* amorphous Ga-Zn oxide (Ga:Zn = 1:2), O atom (bonded to 4 Zn; 2.56 Å from the defect) at an O vacancy holding two H (charge +2; as one H on metal and a hydroxyl; the missing O was bonded to 4 Zn; nearest metals Zn at 1.8 Å, Zn at 1.9 Å, Zn at 2.1 Å, Zn at 2.4 Å and Zn at 3.4 Å): HSE06 on r2SCAN geometries (remark: such values missed their lab check; a learned potential made the glass; the sign means little, as η is near 1) nuclear quadrupole coupling constant C_Q of ¹⁷O 2.06 MHz
* Si0.5Ge0.5(100) with each dimer's Si capped by OH and its Ge by H, in an anti-aligned (alternating-side) pattern along the row, recoil ejection of Si(OH) from the surface, kick along the outward normal to the group Si(OH) as a whole, which has 3 Si-Ge bonds to the surface and whose Si lies 2.10 Å below the highest atom, 1.22 nm² cell at 0 K, one trajectory after a recoil of 7.605 eV: r2SCAN molecular dynamics maximum pull-back force F_max(Si(OH)) 4.28 eV/Å, height gain of the Si(OH) at peak restoring force 1.08 Å, Si(OH) desorption angle, measured from the normal as it comes clear 32 degrees, tangential translational energy of the Si(OH) fragment as it breaks free of the surface 0.27 eV, kinetic energy of the Si(OH) group about its centre of mass as it comes free 0.16 eV, E_kin of the slab at the instant the ejected Si(OH) clears the surface 0.54 eV
* bond-breaking step HCOOH* → HCOO* + hydrogen adatom on molybdenum (321) with a preadsorbed CH2CHCH2 density of 2.7 nm⁻², 1.11 nm² cell: rev-vdW-DF2 (remark: this method missed its lab check on clean surfaces' barriers; any barrier to entering the layer is left out) transition-state energy relative to the gas-phase reactant -1.38 eV
* wurtzite GaN (P63mc), In on Ga's site next to Li on Ga's site, charge -2, Cs symmetry, local vibrational mode: the highest of 9, mostly of atoms other than the defect's Li: DFT (r2SCAN) (remark: may lie within the host's longitudinal optical band) ν_harm(¹⁵N) − ν_harm(¹⁴N) for substitution of one N at a distance of 1.99 Å from the defect Li -10.6 cm⁻¹
* c-BN, Si_B-V_B associate, charge 0, spin 1, about Cs symmetry, nucleus: B with 4 N at 1.52 to 1.58 Å, 1.52 Å from the atom with the most spin: hybrid DFT (HSE06) (remark: in a test radical the isotropic part was over 25% off the all-electron value) smallest-magnitude ¹¹B A-tensor principal component -7.18 MHz, middle ¹¹B hyperfine tensor eigenvalue (ordered by magnitude) -11.0 MHz, largest-magnitude principal value of the ¹¹B hyperfine tensor -11.9 MHz, core-polarization contribution to the ¹¹B isotropic hyperfine coupling constant 1.05 MHz
* Cl on O's site in amorphous In-Ga-Zn oxide (In:Ga:Zn = 2:1:2), at an O site originally bonded to Zn at 1.88 Å, Ga at 2.07 Å, In at 2.16 Å, In at 2.34 Å: DFT (r2SCAN) (remark: a learned potential made the glass; not checked against measurements; one site in one model; includes a lasting rearrangement of the glass) Fermi level, counted upwards from the conduction band minimum, at which the ion takes two electrons and parts into a neutral O vacancy and a distant ion (charge +1) 0.99 eV
* TaSi2(10-12) slab with one Ir atom substituted at the Ta site 0.8 Å below its Si-terminated surface: BEEF-vdW on rescaled rev-vdW-DF2 geometries (remark: the same calculation in rev-vdW-DF2 missed its lab check on pure metals) energy to replace one tantalum atom with iridium using the elemental solids as reservoirs -0.22 eV, energy change on moving the impurity to this site from an equivalent site 4.2 Å below the surface -1.31 eV
* O vacancy with one H inside, in amorphous InTiO (cation ratio In:Ti = 5:1), Fermi level at the conduction band minimum, against ½O2 and ½H2: DD-PBE0 (remark: a learned potential made the glass; not checked against measurements; single trapped electrons weren't searched, and may be lower in hybrids; some of its traps are shallow in r2SCAN, and may ionise in a larger cell; at some sites another trap is over 1 eV lower) σ of the defect formation energy E^f over all sampled sites for q = -1 0.76 eV